Computed values

compound  space group  case  functional  result  measured
TiMo2WGe8  Pm, no. 6  -  DFT-PBEsol  volume 16 Å³/atom  -
AgAuTe  Cmcm, no. 63  (100) facet, d_slab = 6.6 Å  PBEsol+D3(BJ)  ionization potential 4.8 eV  -
Ga2AlP2As  P3m1, no. 156  -  DFT-r2SCAN  lattice constant a 3.911 Å; length of lattice vector c 9.577 Å  -
Y2O3  R-3c, no. 167  (0001) facet, d_slab = 10.0 Å  DFT-PBEsol  calculated direct band gap 2.618 eV  bulk Y2O3 (Ia-3): band gap = 5.8 eV
PdTeSe  P3m1, no. 156  -  DFT-PBE  mean density of states in a window of roughly ±0.2 eV centred on E_F 0.430 states/eV per atom; average electron speed at the Fermi level 6.333 10⁵ m/s  -
ordered Ta0.5Nb0.5N  Imm2, no. 44  (100) facet, d_slab = 8.8 Å  DFT-PBEsol  surface formation energy 3.3 J/m²  -
Hf3ZnN  Cmcm, no. 63  neutral V_Hf center (14-fold site), 30-atom supercell  DFT (LDA)  mean density of states in a window of roughly ±0.4 eV centred on E_F 0.643 states/eV per atom  -
VMoNi4  C2/m, no. 12  (110) facet, d_slab = 4.9 Å  DFT-PBE  mean density of states in a window of roughly ±0.2 eV centred on E_F 1.508 states/eV per atom  -
TiMoN2  P63/mmc, no. 194  -  DFT-r2SCAN  mean density of states in a window of roughly ±0.2 eV centred on E_F 0.595 states/eV per atom  -
TaWGe2Si2  -  (100) thin film, roughly 8 angstroms thick, using the ordered phase's crystallographic axes, outermost germanium atoms replaced by platinum  DFT-PBE  E_vac − E_F 4.8 eV  -
wurtzite ZnO  -  F_O center, sublattice concentration 1/18  DFT-r2SCAN  energy of substitution 0.2 eV  -
IrRhAl2  P4/mmm  (110) surface, 6.3 Å film  optB88-vdW  E_vac − E_F 5.2 eV  -
ordered Al0.25Ga0.75N  P3m1, no. 156  -  HSE06@PBE  calculated VBM–CBM gap 3.7 eV  Al0.25Ga0.75N (alloy, amorphous): optical gap = 4.1 eV (film, from transmission cutoff near 300 nm, UV-visible transmission)
GeSi7  R3m  As substituting for Ge, under +1% of biaxial strain in the (0001) plane ({111} on the underlying cubic axes), 1 in 4  DFT-PBE  calculated widest DOS gap near the Fermi level E_F 0.216 eV; calculated ε(lowest unoccupied) − ε(highest occupied) 0.000 eV  -
Si3C  R-3m  P substituting for C, 1 in 8  DFT-PBEsol  energy of substitution -0.5 eV  -
Al2NP  P-4m2, no. 115  (100) facet, d_slab = 5.3 Å  DFT-r2SCAN  surface formation energy 1.3 J/m²  -